Crystal	Symmetry	Functional	Remark	Result
monoclinic ordered CdGeAs$_{0.5}$P$_{1.5}$	C2	r2SCAN+rVV10	-	mass per unit volume 4.89 g cm⁻³; signed distance to the hull of all other phases (positive above) 3 meV atom⁻¹; cohesive energy 3.21 eV/atom
monoclinic La$_{2}$C$_{2}$Se	C2/c	Boltzmann equation in r2SCAN	without scattering by electrons; metallic, and in good metals electrons carry most of the heat; the lattice part leaves out scattering by electrons, so may be too high	κ$_{ph}$ anisotropy ratio (max/min, 300 K, r2SCAN-BTE) 1.21; lattice contribution to the thermal conductivity along the least conducting axis at 300 K, calculated by solving the BTE with the r²SCAN functional 3.10 W m-1 K-1; r²SCAN-calculated mean κ$_{ph}$ at 300 K 3.45 W m-1 K-1
CaCoTi(PO4)3	R3c	Slack's formula on r2SCAN+U's elastic constants	-	lattice thermal conductivity at 300 K from the Slack model 2.88 W m-1 K-1
monoclinic Sc$_{3}$Te$_{2}$S$_{2}$	C2/m	r2SCAN+rVV10	-	mean atomic volume 23.5 A^3/atom
trigonal Sc$_{9}$Cd$_{3}$O$_{2}$ (02$\bar{2}$1)	P$\bar{3}$m1	r2SCAN	-	E$_{vac}$ − E$_{F}$ 3.92 eV
monoclinic Cu2HgSnTe2S2	C2	HSE06	-	calculated E$_{g}$ 0.56 eV
monoclinic CsBi$_{5}$S$_{8}$	C2/m	strained cells' levels (r2SCAN, without spin-orbit coupling)	-	conduction-band deformation potential 3.7 eV
orthorhombic Pd$_{4}$GeSb (001)	Pnma	r2SCAN	-	surface formation energy 0.97 J/m²